According to transition-state theory on HSE06-D3(BJ)//r2SCAN+rVV10, H2 adsorbed on a full inhibitor layer of bis(dimethylamino)dimethylsilane (bound by SiMe2(NMe2)2 + H* → SiC4H12N* + C2H7N; 0.7 per nm²) on methylated amorphous SiO2 (a model of SiOCH), with 2.8 Si-CH3 and 1.4 OH per nm² (1.45 nm² cell) (remark: r2SCAN+rVV10 missed its lab check on layers' densities and losses; one patch of a glass that a learned potential made; the slab may have a lower form) has a lg(k_des/s⁻¹), molecular desorption, T = 150 °C of 12.6, a lg(k_des/s⁻¹), molecular desorption, T = 250 °C of 12.6, a lg(k_des/s⁻¹), molecular desorption, T = 350 °C of 12.6 and a lg(k_des/s⁻¹), molecular desorption, T = 450 °C of 12.5.
At the transition-state theory on rev-vdW-DF2//r2SCAN+rVV10 level, a full inhibitor layer of trimethylamine (bound by NMe3 → NMe3*) on a-Al2O3 with an OH site density of 7.2 sites/nm² (grafting density 0.9 molecules/nm², 1.11 nm² simulation cell) (remark: r2SCAN+rVV10 missed its lab check on layers' densities and losses; another form might fill its gaps; one patch of a glass that a learned potential made; the slab has a lower form; this layer may not form) shows a lg(k_des/s⁻¹), molecular desorption, T = 150 °C of 3.9, a lg(k_des/s⁻¹), molecular desorption, T = 250 °C of 6.5, a lg(k_des/s⁻¹), molecular desorption, T = 350 °C of 8.2 and a lg(k_des/s⁻¹), molecular desorption, T = 450 °C of 9.4.
At the transition-state theory on r2SCAN+rVV10 level, NH3 adsorbed on a full inhibitor layer of acetic acid (bound by AcOH → C2H3O2* + ½ H2; 6.7 per nm²) on pristine Cu(111) (slab cell with a surface area of 1.48 nm²) (remark: this method missed its lab check on layers' densities and losses; includes a rearrangement of the surface) shows a lg(k_des/s⁻¹), molecular desorption, T = 150 °C of 12.4.
According to transition-state theory on rev-vdW-DF2//r2SCAN+rVV10, tetrakis(dimethylamido)hafnium adsorbed on a full inhibitor layer of butylphosphonic acid (bound by BuPO3H2 + OH* → PC4H10O3* + H2O; 5.6 per nm²), less one molecule per cell, on Cu2O(100) with 5.6 bridging OH per nm² (a model of copper's native oxide) (1.43 nm² cell) (remark: not checked against measurements; the reference layer relaxed to a lower form; with estimated vibrations) has a lg(k_des/s⁻¹), molecular desorption, T = 150 °C of 12.9.
According to transition-state theory on optB88-vdW//r2SCAN+rVV10, SiH2I2 adsorbed on a full inhibitor layer of (dimethylamino)trimethylsilane (bound by SiMe3(NMe2) → SiC5H14N* + ½ H2; 2.0 per nm²) on bare W(110) (1.48 nm² cell) (remark: not checked against measurements; with estimated vibrations) has a lg(k_des/s⁻¹), molecular desorption, T = 250 °C of 12.9.
At the transition-state theory on HSE06-D3(BJ)//r2SCAN+rVV10 level, AsH3 adsorbed on Cl-terminated Si0.5Ge0.5(100)-(2×1) (one Cl per dimer atom) (slab cell with a surface area of 1.22 nm²) (remark: not checked against measurements; one random arrangement of the alloy) shows a lg(k_des/s⁻¹), molecular desorption, T = 150 °C of 12.6, a lg(k_des/s⁻¹), molecular desorption, T = 250 °C of 12.8, a lg(k_des/s⁻¹), molecular desorption, T = 350 °C of 13.0 and a lg(k_des/s⁻¹), molecular desorption, T = 450 °C of 13.0.
At the transition-state theory on HSE06-D3(BJ)//r2SCAN+rVV10 level, SnCl4 adsorbed on Si(100)-(2×1), with one Cl on each dimer atom (1.18 nm² cell) (remark: not checked against measurements) shows a lg(k_des/s⁻¹), molecular desorption, T = 150 °C of 12.4.
At the transition-state theory on ωB97M-V//r2SCAN+rVV10 level, an inhibitor layer of pyridine (bound by pyridine → pyridine*) on a-Ta2O5 with an OH site density of 4.7 sites/nm² (grafting density 0.8 molecules/nm², 1.27 nm² simulation cell) (remark: r2SCAN+rVV10 missed its lab check on layers' densities and losses; one patch of a glass that a learned potential made; the slab has a lower form) shows a lg(k_des/s⁻¹), molecular desorption, T = 150 °C of 0.2, a lg(k_des/s⁻¹), molecular desorption, T = 250 °C of 3.4, a lg(k_des/s⁻¹), molecular desorption, T = 350 °C of 5.6 and a lg(k_des/s⁻¹), molecular desorption, T = 450 °C of 7.1.
According to transition-state theory on HSE06-D3(BJ)//r2SCAN+rVV10, HfCl4 adsorbed on a full inhibitor layer of pivalic acid (bound by tBuCOOH + NH2* → C5H9O2* + NH3; 3.4 per nm²) on amorphous Si3N4 with surface densities of 4.3 NH2 and 4.3 NH per nm² (slab cell with a surface area of 1.16 nm²) (remark: not checked against measurements; one patch of a glass that a learned potential made; the slab has a lower form; with estimated vibrations) has a lg(k_des/s⁻¹), molecular desorption, T = 150 °C of 12.4.
At the transition-state theory on HSE06-D3(BJ)//r2SCAN+rVV10 level, HfCl4 adsorbed on H/4H-SiC(0001) (one H on every first-layer Si) (slab cell with a surface area of 0.98 nm²) (remark: not checked against measurements; on the hexagonally stacked one of this polytype's two terraces) shows a lg(k_des/s⁻¹), molecular desorption, T = 150 °C of 11.1, a lg(k_des/s⁻¹), molecular desorption, T = 250 °C of 12.1, a lg(k_des/s⁻¹), molecular desorption, T = 350 °C of 12.7 and a lg(k_des/s⁻¹), molecular desorption, T = 450 °C of 13.1.
At the transition-state theory on optB88-vdW//r2SCAN+rVV10 level, tetrakis(dimethylamido)titanium adsorbed on a full inhibitor layer of butanethiol (bound by BuSH → C4H9S* + ½ H2; 5.7 per nm²), less one molecule per cell, on bare Ru(0001) (1.57 nm² cell) (remark: not checked against measurements; with estimated vibrations) shows a lg(k_des/s⁻¹), molecular desorption, T = 150 °C of 9.9, a lg(k_des/s⁻¹), molecular desorption, T = 250 °C of 11.6 and a lg(k_des/s⁻¹), molecular desorption, T = 350 °C of 12.8.
According to transition-state theory on optB88-vdW//r2SCAN+rVV10, Mo(CO)6 adsorbed on a full inhibitor layer of pivalic acid (bound by tBuCOOH → C5H9O* + O* + ½ H2; 2.6 per nm²) on pristine Mo(110) (slab cell with a surface area of 1.54 nm²) (remark: not checked against measurements; with estimated vibrations) has a lg(k_des/s⁻¹), molecular desorption, T = 150 °C of 11.4, a lg(k_des/s⁻¹), molecular desorption, T = 250 °C of 12.4 and a lg(k_des/s⁻¹), molecular desorption, T = 350 °C of 13.0.
According to transition-state theory on optB88-vdW//r2SCAN+rVV10, tetrakis(dimethylamido)hafnium adsorbed on a full inhibitor layer of acetylacetone (enol) (bound by Hacac + OH* → C5H7O2* + H2O; 3.3 per nm²) on amorphous HfO2 with 6.7 OH per nm² (1.19 nm² cell) (remark: not checked against measurements; one patch of a glass that a learned potential made; with estimated vibrations) has a lg(k_des/s⁻¹), molecular desorption, T = 150 °C of 8.5, a lg(k_des/s⁻¹), molecular desorption, T = 250 °C of 10.5 and a lg(k_des/s⁻¹), molecular desorption, T = 350 °C of 11.9.
At the transition-state theory on optB88-vdW//r2SCAN+rVV10 level, tetrakis(dimethylamido)hafnium adsorbed on a full inhibitor layer of trimethoxy(propyl)silane (bound by Si(nPr)(OMe)3 → SiC6H15O3* + ½ H2; 1.8 per nm²) on bare Pt(111) (1.67 nm² cell) (remark: not checked against measurements; with estimated vibrations) shows a lg(k_des/s⁻¹), molecular desorption, T = 150 °C of 10.2 and a lg(k_des/s⁻¹), molecular desorption, T = 250 °C of 12.7.
According to transition-state theory on rev-vdW-DF2//r2SCAN+rVV10, bis(cyclopentadienyl)ruthenium adsorbed on (111) face of TiN with a complete fluorine adlayer in the bulk-continuation nitrogen sites (slab cell with a surface area of 0.93 nm²) (remark: not checked against measurements) has a lg(k_des/s⁻¹), molecular desorption, T = 150 °C of 12.6.
At the transition-state theory on r2SCAN+rVV10 level, tetrakis(dimethylamido)zirconium adsorbed on a full inhibitor layer of bis(dimethylamino)dimethylsilane (bound by SiMe2(NMe2)2 + H* → SiC4H12N* + C2H7N; 2.3 per nm²) on hydroxylated m-ZrO2(-111) surface (4.5 bridging OH/nm²) (slab cell with a surface area of 1.33 nm²) (remark: not checked against measurements; the reference layer relaxed to a lower form; with estimated vibrations) shows a lg(k_des/s⁻¹), molecular desorption, T = 150 °C of 12.9.